hexagonal ScNiZn$_{4}$ in P$\bar{6}$m2, no. 187 (lattice fixed to that of YNiZn$_{4}$) was studied in r2SCAN, where its ρ$_{0λ}$ along c equals 9.987 10⁻¹⁶ Ω m².

Within HSE06+D3(BJ), monoclinic GaBr$_{2}$ in C2/m, no. 12 is found to have a ΔH$_{f}$ of -1.0 eV per atom.

Within HSE06, Ti2Ge in P63/mmc is found to have a V/N of 15 Å^3/atom.

Mg3ZnO4 in Imm2 (at 12 GPa) was studied in HSE06, where its theoretical E$_{gap}$ equals 4.5 eV.